## Tb$_{0.8}$La$_{0.2}$O$_{1.5}$ on a GaN substrate
r2SCAN with hybrid band edges results
remark: a learned potential made the glass; 4f levels left out
ΔE$_{v}$ (barrier for holes): 0.715 eV

## cubic YB$_{12}$(110)/pyrochlore Lu$_{2}$Sn$_{2}$O$_{7}$(110) stack
r2SCAN+rVV10 results
remark: this method failed a lab check: work of separation
work of separation: 2.10 J m-2

## tetragonal AlInP$_{2}$(100) [zincblende (110)] covered by β-W(110)
r2SCAN+rVV10 with HSE06 band edges results
remark: this method failed a lab check: a barrier's change between two metals on one substrate
E$_{c}$ − E$_{F}$ at the interface: 0.79 eV
E$_{F}$ − E$_{v}$ at the interface: 1.39 eV

## cubic CaS(100)/X$_{1}$-La$_{2}$SiO$_{5}$(10$\bar{1}$) stack
r2SCAN+rVV10 results
work of separation: 0.88 J m-2
closest atomic contact across the interface: 2.25 Å
interface dipole: 0.22 eV

## monolayer arsenene on IrO2(110)
r2SCAN+rVV10 with HSE06 band edges results
remark: the sheet didn't stay whole; this method failed a lab check: a barrier's change between two contacts, against spectra
E$_{c}$ − E$_{F}$ at the interface: 0.603 eV
E$_{F}$ − E$_{v}$ at the interface: 1.502 eV

## Ba(110) on a KBr(001) substrate
r2SCAN+rVV10 with HSE06 band edges results
E$_{c}$ − E$_{F}$ at the interface: 0.45 eV

## Nb(110) on a MgTiO$_{3}$(10$\bar{1}$4) substrate
r2SCAN+rVV10 with HSE06 band edges results
E$_{c}$ − E$_{F}$ at the interface: 0.82 eV

## cubic CdSe(100)/tetragonal CdZnTe$_{2}$(001) [zincblende (100)] stack, coincidence cell 4
r2SCAN+rVV10 results
work of separation: 1.60 J m-2
minimum atom–atom separation across the interface: 2.50 Å
interface dipole: 0.18 eV